1. 4H-silicon carbide, boron-carbon pair (BSi–CSi), in its lowest form at each charge: r²SCAN (remark: not checked against measurements) relaxation volume ΔV$_{rel}$ of the +1 charge state, Fermi energy at the valence band edge -12.9 Å3, defect relaxation volume in charge state +1 at E$_{F}$ = E$_{CBM}$ -12.5 Å3, linear strain dependence of the formation energy under in-plane biaxial tension on (001), defect charge +1, Fermi level pinned at the valence band edge 287 meV/%, strain derivative of the defect formation energy for uniaxial stress along [100] (tensile strain positive), charge state +1, E$_{F}$ at the VBM, minimum over defect orientations 88 meV/%, strain coefficient of the formation energy (tension positive) for uniaxial loading along [100] with free lateral relaxation, most positive over orientations, charge +1, Fermi level at E$_{V}$ 154 meV/%
2. alpha-alumina, germanium-lanthanum pair (GeAl–LaAl), in its lowest form at each charge: r²SCAN (remark: not checked against measurements) relaxation volume ΔV$_{rel}$ of the +1 charge state, Fermi energy at the valence band edge 19.6 Å3, defect relaxation volume in charge state +1 at E$_{F}$ = E$_{CBM}$ 27.6 Å3, linear strain dependence of the formation energy under in-plane biaxial tension on (001), defect charge +1, Fermi level pinned at the valence band edge -565 meV/%, strain coefficient of the formation energy for uniaxial stress along [100], tension positive, charge state q = +1, E$_{F}$ = VBM -199 meV/%